Computed values

alpha-quartz SiO2 (P3221), S on O's site, charge +2, atom: Si with 3 O at 1.58 to 1.59 Å and 1 S at 2.35 Å, 1.8 Å from the defect / DFT (r2SCAN) (remark: metastable, as the same atoms form a lower defect) / ground-state Bader charge of Si: 3.11 e / shift in the QTAIM atomic charge of Si from its value in the defect-free crystal: -0.12 e
bare Si(100), with buckled dimers (p(2×2)), surface Si atom (bonded to 3 Si, and to O of the adsorbate; 0.4 Å below the adsorbate-free surface's top heavy atom) beside intact adsorbed HCOOH, coverage 0.85 per nm² / r2SCAN on r2SCAN+rVV10 geometries (remark: at best metastable, as a reacted form is lower) / ground-state Bader charge of Si: 0.87 e / Si Bader charge (core-hole state, incl. hole charge): -0.26 e
amorphous Si3N4 surface with 4.3 NH2 and 4.3 NH groups per nm², surface Si atom (bonded to 4 N; 3.6 Å below the adsorbate-free surface's top heavy atom) beside intact adsorbed Hf(NMe2)4, adsorbed at an areal density of 0.86/nm² / r2SCAN on r2SCAN+rVV10 geometries (remark: one small patch, and a learned potential made the glass; the surface is metastable, as it has a lower form; a bond of the surface opens) / ground-state Bader charge of Si: 3.06 e / Si Bader charge (core-hole state, incl. hole charge): 2.98 e
bare (010) surface of NiSi (space group Pnma, b < a and b < c), surface Si atom (bonded to 4 Ni and Si, and to O of the adsorbate; 0.1 Å above the adsorbate-free surface's top heavy atom) beside intact adsorbed CF3COOH, adsorbed at an areal density of 0.89/nm² / r2SCAN on r2SCAN+rVV10 geometries (remark: the thin slab distorts; the surface is metastable, as it has a lower form; at best metastable, as a reacted form is lower) / ground-state Bader charge of Si: 1.00 e / Si Bader charge (core-hole state, incl. hole charge): 0.34 e